Simulation summary

Q: What does DFT-HSE06 give for a monoclinic YIrO$_{4}$(001) slab [#14] (outermost layer O, subsurface Y, from the bulk band edges)?
A: The ionization potential is 5.5 eV.

Task: estimate the DFT-HSE06 result for a monoclinic BaSb$_{2}$B$_{4}$O$_{12}$(010) slab [#15] (outermost layer 2 O, subsurface Ba (out of BaB$_{2}$), 2 B (out of BaB$_{2}$), 2 O and 2 O, from the bulk band edges).
Answer: ionization potential 9.5 eV